Calculated properties

[r2SCAN] ThHfPd₆ (No. 194): net magnetic moment = 0.00 μB/atom
[r2SCAN] Zn₂RhO₄ (No. 74) (remark: the magnetic order is undecided): net magnetic moment = 0.14 μB/atom
[r2SCAN] HgCd₄S₅(112̄0) slab (No. 160) (remark: on (11−20), next to Cd and S): barrier to splitting adsorbed H2 in r2SCAN = 1.08 eV, barrier to splitting gaseous H2 in r2SCAN = 1.01 eV, energy of H2's fragments side by side in r2SCAN = 0.66 eV, transition-state energy for splitting H2 in r2SCAN = 1.01 eV
[r2SCAN] Mo₅ReSi₂(001) slab (No. 99), slab: large: adsorption energy of H2O by r2SCAN = -0.52 eV, adsorption energy of NH3 by r2SCAN = -1.05 eV, adsorption energy of H2O less that of NH3 by r2SCAN = 0.53 eV
[r2SCAN+rVV10] Ba5Ge3O (P4/ncc): bulk modulus = 26 GPa
[HSE06] KAlO(TeO3) (Cmc21): calculated band gap = 4.84 eV
[r2SCAN] MgThN₂ (No. 74): volume = 15.4 Å³/atom
[HSE06] Ca8(HTe)(OH)15 (Cm): calculated band gap = 4.32 eV
[r2SCAN+D4] GaTeI (No. 62): exfoliation energy = 12.5 meV/Å²
[r2SCAN+rVV10] MgBe₂S₃(100) slab (No. 36): surface energy = 0.67 J/m2
[r2SCAN+rVV10] B-beta CsSnI₃(101) slab: surface energy = 0.21 J/m2
[r2SCAN+rVV10] KBa2MgMn4As5 (P4mm): shear modulus = 27 GPa, Young's modulus = 68 GPa
[r2SCAN+rVV10] Cd₃TeSeS(011̄3) slab (No. 156): surface energy = 0.47 J/m2
[r2SCAN+rVV10] KLa₃Te₄(0001) slab (No. 194): work function = 1.03 eV
[a fit to the RPA's screening (on r2SCAN's bands)] MgAlSbTe (No. 29): inverse range of the screening = 1.10 Å⁻¹
[r2SCAN] Tc3Ge (C2/m): volume = 14.0 Å³/atom